| Crystal | Symmetry | System | Theory | Magnetic moment [μB/atom] | measured |
|---|---|---|---|---|---|
| NiFe | - | (110) thin film, parent-cubic {100} orientation, thickness of about 9 Å, with replacement of the outermost iron by manganese | PBE | 1.88 | - |
| Ni | Fm-3m | (111) surface, 10.0 Å film | LDA | 0.68 | - |
| VAsBr | P3m1 | - | PBE+D3(BJ) | 0.26 | - |
| MnNi3 | - | (111) thin film, around 8 angstroms thick, outermost nickel swapped out for cobalt | PBEsol | 1.68 | - |
| NiCu (100) | C2/m | 16.2 Å slab | revPBE | 0.12 | - |
| CoCu | P-6m2 | - | PW91 | 0.76 | - |
| CoFe | Cmmm | - | LDA | 2.23 | CoFe (CsCl type (B2), Pm-3m): saturation moment per atom 2.35 μB (atomically ordered) |
| L12 Ni3Fe | - | - | LDA | 1.15 | saturation moment per atom 1.2 μB (Cu3Au type, 0 K, ordered state) |